Au2Ag3NiIn2 in Amm2 / DFT (PBEsol) / density of electronic states g(E) within roughly 0.2 eV on either side of the Fermi level: 0.367 states/eV per atom / Hill-averaged shear modulus G_H: 29.85 GPa / modulus of elasticity (Hill average): 83.10 GPa / Poisson's ratio from the Hill-averaged bulk and shear moduli: 0.392 / polycrystalline longitudinal sound velocity: 3.686 km s⁻¹ / v_t (polycrystal): 1.553 km s⁻¹
IrMoO5 in Amm2, no. 38 / DFT-LDA / density of electronic states g(E) within roughly 0.2 eV on either side of the Fermi level: 0.287 states/eV per atom
Y2NiGa in P4/mmm, no. 123, lattice parameters set to Sc2NiGa values / SG4 / density of electronic states g(E) within roughly 0.2 eV on either side of the Fermi level: 0.512 states/eV per atom / Fermi-surface average of v_F: 4.266 10⁵ m/s
Zr3In2 in R-3m, no. 166 / r2SCAN meta-GGA / density of electronic states g(E) within roughly 0.2 eV on either side of the Fermi level: 0.920 states/eV per atom
Ru3B2 in Imma / DFT (PBEsol) / density of electronic states g(E) within roughly 0.2 eV on either side of the Fermi level: 0.758 states/eV per atom
Ni2Se3 in R-3m, no. 166, lattice parameters set to Pd2Se3 values / r²SCAN+rVV10 / density of electronic states g(E) within roughly 0.2 eV on either side of the Fermi level: 0.572 states/eV per atom
Co2Pd3Ni4 in C2/m, no. 12 / optPBE-vdW / density of electronic states g(E) within roughly 0.2 eV on either side of the Fermi level: 1.126 states/eV per atom / spin polarisation in the vicinity of the Fermi level: -72.33 % / largest local spin magnetic moment μ_spin: 1.833 Bohr magnetons
Pd6NiIn2 in C2/m, no. 12 / r2SCAN meta-GGA / density of electronic states g(E) within roughly 0.2 eV on either side of the Fermi level: 0.569 states/eV per atom
TiTa4Fe5 in P4/mmm, no. 123, biaxially strained by -1.2% in the (001) plane / DFT (PBEsol) (remark: doubtful) / density of electronic states g(E) within roughly 0.2 eV on either side of the Fermi level: 0.773 states/eV per atom / spin polarisation in the vicinity of the Fermi level: 67.27 % / E_strain: 4.236 meV per atom
NaTiHfTe4 in Cm, no. 8 / r2SCAN meta-GGA / density of electronic states g(E) within roughly 0.2 eV on either side of the Fermi level: 0.620 states/eV per atom
TiSi in Cmmm, no. 65, uniaxial [001] strain of +1% / SG4 / density of electronic states g(E) within roughly 0.2 eV on either side of the Fermi level: 0.534 states/eV per atom / Fermi-surface average of v_F: 4.367 10⁵ m/s / E_strain: 0.777 meV per atom / applied uniaxial stress (σ > 0 for tension): 1.823 GPa
V2CO in P6_3/mmc, no. 194, shear strain of +1.2% between the [0001] and [1-100] directions / HISS / density of electronic states g(E) within roughly 0.2 eV on either side of the Fermi level: 0.286 states/eV per atom / E_strain: 0.356 meV per atom / shear stress τ: 1.063 GPa
Sr2Os4GeP3 in Amm2, no. 38, pressure: 6 GPa / N12 / density of electronic states g(E) within roughly 0.2 eV on either side of the Fermi level: 0.364 states/eV per atom
Mn5Pd in P-62m, no. 189 / DFT (PBEsol) / density of electronic states g(E) within roughly 0.2 eV on either side of the Fermi level: 1.338 states/eV per atom / Hill-averaged shear modulus G_H: 117.4 GPa / modulus of elasticity (Hill average): 310.7 GPa / single-crystal elastic constant C11: 427.1 GPa / single-crystal elastic constant C12: 253.7 GPa / single-crystal elastic constant C13: 184.1 GPa
Nb8Au in I4/mmm, no. 139, biaxially strained by +2% in the (001) plane, cell otherwise fixed / HSE12s / density of electronic states g(E) within roughly 0.2 eV on either side of the Fermi level: 0.781 states/eV per atom / E_strain: 17.75 meV per atom / ⟨σ_∥⟩ (tension positive): 7.640 GPa
Zr3Se2Te4 in P-3m1, no. 164, biaxially strained by -0.75% in the (0001) plane / HSE06+D3(BJ) / density of electronic states g(E) within roughly 0.2 eV on either side of the Fermi level: 0.216 states/eV per atom / E_strain: 0.934 meV per atom / ⟨σ_∥⟩ (tension positive): -0.744 GPa
NiCuZn2Se4 in I-42m, no. 121 / DFT (PBEsol) / density of electronic states g(E) within roughly 0.2 eV on either side of the Fermi level: 0.641 states/eV per atom
ordered CdSe0.8Te0.2 in I4/mmm, no. 139 / WC / density of electronic states g(E) within roughly 0.2 eV on either side of the Fermi level: 0.306 states/eV per atom
MoCr3Al2C2 in P3m1, no. 156, biaxially strained by +0.5% in the (10-10) plane / r2SCAN meta-GGA / density of electronic states g(E) within roughly 0.2 eV on either side of the Fermi level: 0.687 states/eV per atom / E_strain: 0.803 meV per atom / ⟨σ_∥⟩ (tension positive): 2.179 GPa
HfAuAg in I4mm / optB86b-vdW+SOC / density of electronic states g(E) within roughly 0.2 eV on either side of the Fermi level: 0.530 states/eV per atom
NiS2 in P-3m1, no. 164 / BEEF-vdW / density of electronic states g(E) within roughly 0.2 eV on either side of the Fermi level: 0.433 states/eV per atom / Fermi-surface average of v_F: 3.603 10⁵ m/s / Hill-averaged shear modulus G_H: 23.59 GPa / modulus of elasticity (Hill average): 60.05 GPa / single-crystal elastic constant C11: 168.9 GPa / single-crystal elastic constant C12: 55.55 GPa
Hf2CAs in P6_3/mmc, no. 194, biaxially strained by +2% in the (0001) plane / HSE06 hybrid DFT / density of electronic states g(E) within roughly 0.2 eV on either side of the Fermi level: 0.353 states/eV per atom / E_strain: 11.54 meV per atom / ⟨σ_∥⟩ (tension positive): 5.783 GPa
TiWMn in I4mm, no. 107, biaxially strained by +1% in the (110) plane / DFT (PBEsol) / density of electronic states g(E) within roughly 0.2 eV on either side of the Fermi level: 0.437 states/eV per atom / Fermi-surface average of v_F: 5.349 10⁵ m/s / E_strain: 2.890 meV per atom / ⟨σ_∥⟩ (tension positive): 3.495 GPa
TiNi5Cu2 in I4/mmm, +1.6% biaxial strain in the (001) plane, other dimensions held / HSE12 / density of electronic states g(E) within roughly 0.2 eV on either side of the Fermi level: 0.199 states/eV per atom / E_strain: 6.596 meV per atom / ⟨σ_∥⟩ (tension positive): 5.687 GPa